DFT results

Within PBEsol on HSE06 geometries, a Si dangling bond (backed by three O) with added F (charge 0; 3.9 Å into the amorphous SiO2 from the interface; nearest its centre are Si at 0.8 Å, F at 0.8 Å and O at 2.0 Å) in a stack of Si(001) with an overlayer of SiO$_2$ (model 3) (remark: atoms' shifts narrowly missed their lab check; one small model of the interface) is found to have an initial-state contribution to the defect-induced O 1s binding-energy shift of an atom 4.7 Å from the defect's center of 0.02 eV.

Within PBEsol on HSE06 geometries, interstitial H (charge +1; 1.5 Å into the amorphous SiO2 from the SiO2/HfO2 interface nearest the channel's lower face; nearest its centre are H at 0.0 Å, O at 1.0 Å and Si at 2.2 Å) in a stack of HfO$_2$/SiO$_2$ (IL)/Si(110) (remark: atoms' shifts narrowly missed their lab check; one small model of the interface) is found to have an initial-state contribution to the defect-induced O 1s binding-energy shift of an atom 1.0 Å from the defect's center of 2.93 eV, an initial-state contribution to the defect-induced Si 2p binding-energy shift of an atom 2.2 Å from the defect's center of 1.20 eV, an initial-state contribution to the defect-induced O 1s binding-energy shift of an atom 2.3 Å from the defect's center of 0.65 eV, an initial-state contribution to the defect-induced O 1s binding-energy shift of an atom 2.7 Å from the defect's center of 0.84 eV, an initial-state contribution to the defect-induced Hf 4f binding-energy shift of an atom 2.7 Å from the defect's center of 1.02 eV and an initial-state contribution to the defect-induced O 1s binding-energy shift of an atom 2.9 Å from the defect's center of 0.49 eV.